First-principles data

At the PBE level, a (0001)-oriented surface of D019 MoCo3 (slab thickness = 6.1 Å) shows a surface formation energy of 2.61 J/m^2.

At the LDA level, a (11-20)-oriented surface of ordered InP0.5Sb0.5 (space group No. 156) (slab thickness = 8.9 Å) (remark: doubtful: it includes the strain energy of another functional's geometry) shows a surface formation energy of 0.46 J/m^2.

At the r2SCAN+D3(BJ) level, a (11-20)-oriented surface of ilmenite-type magnesium metastannate (slab thickness = 5.2 Å) (remark: doubtful: it includes the strain energy of another functional's geometry) shows a surface formation energy of 1.77 J/m^2.

According to MACE-MPA-0 (machine-learned potential), a (100)-oriented surface of NiFe (space group No. 129) (slab thickness = 3.7 Å) has a surface formation energy of 2.41 J/m^2.

At the PBEsol level, a (10-11)-oriented surface of Ti3O2 (space group No. 167) (slab thickness = 4.2 Å) shows a surface formation energy of 1.89 J/m^2.

According to CHGNet 0.3.0 (machine-learned potential), the (100) surface of TiNbO4 (space group Cmmm) (13.2 Å film) has a surface formation energy of 0.48 J/m^2.

According to PET-OMat-S (machine-learned potential), a (010)-oriented surface of ordered Si1.5Ge0.5C (space group No. 9) (slab thickness = 5.0 Å) has a surface formation energy of 1.25 J/m^2.

At the PBEsol level, a (001)-oriented surface of chromium diantimonide (space group No. 58) (slab thickness = 7.8 Å) (remark: not the ground state) shows a surface formation energy of 0.99 J/m^2.

According to LDA, the (11-20) surface of InGaAlP3 (space group P3m1) (8.0 Å film) (remark: doubtful: it includes the strain energy of another functional's geometry) has a surface formation energy of 0.89 J/m^2.

At the PBE level, the (100) surface of matlockite-type SrFCl (space group P4/nmm) (8.3 Å film) shows a surface formation energy of 0.40 J/m^2.

According to PBEsol, a (11-20)-oriented surface of Li5Mg (space group No. 187) (slab thickness = 7.7 Å) has a surface formation energy of 0.57 J/m^2.

At the PBE level, the (010) surface of CsYAg8 (space group C2/m) (7.1 Å film) shows a surface formation energy of 0.51 J/m^2.

According to LDA, the (100) surface of AuSn2 (space group Pbca) (3.5 Å film) (remark: doubtful: it includes the strain energy of another functional's geometry) has a surface formation energy of 0.80 J/m^2.

At the revPBE level, a (0001)-oriented surface of Cu2Al3 (space group No. 164) (slab thickness = 15.2 Å) (remark: doubtful: it includes the strain energy of another functional's geometry) shows a surface formation energy of 1.05 J/m^2.

At the PBEsol level, a (11-20)-oriented surface of ScTaC2 (space group No. 166) (slab thickness = 6.3 Å) shows a surface formation energy of 3.30 J/m^2.

According to SevenNet-0 (machine-learned potential), the (001) surface of ScAlO3 (space group C2/m) (6.4 Å film) has a surface formation energy of 0.85 J/m^2.

At the PBE level, a (010)-oriented surface of TiPtSiGe (space group No. 26) (slab thickness = 19.6 Å) shows a surface formation energy of 1.36 J/m^2.

At the r2SCAN level, a (010)-oriented surface of KLiAu2S2 (space group No. 38) (slab thickness = 14.7 Å) (remark: doubtful: it includes the strain energy of another functional's geometry) shows a surface formation energy of 0.04 J/m^2.

According to CHGNet 0.3.0 (machine-learned potential), a (110)-oriented surface of CrAu4 (space group No. 87) (slab thickness = 4.6 Å) has a surface formation energy of 0.39 J/m^2.

According to LDA, a (001)-oriented surface of W2Mo (space group No. 139) (slab thickness = 4.7 Å) (remark: doubtful: it includes the strain energy of another functional's geometry) has a surface formation energy of 4.61 J/m^2.

At the r2SCAN level, a (11-20)-oriented surface of ErTlSeTe (space group No. 160) (slab thickness = 4.3 Å) (remark: doubtful: it includes the strain energy of another functional's geometry) shows a surface formation energy of 0.39 J/m^2.

At the PET-OMAD-S (machine-learned potential) level, the (110) surface of ZrSnS4 (space group Imma) (7.7 Å film) shows a surface formation energy of 0.44 J/m^2.

At the PET-OMAD-S (machine-learned potential) level, a (010)-oriented surface of ordered PbS0.5Se0.5 (space group No. 12) (slab thickness = 6.3 Å) shows a surface formation energy of 0.62 J/m^2.

At the LDA level, a (111)-oriented surface of dicopper oxide (space group No. 224) (slab thickness = 7.3 Å) (remark: doubtful: it includes the strain energy of another functional's geometry) shows a surface formation energy of 1.09 J/m^2.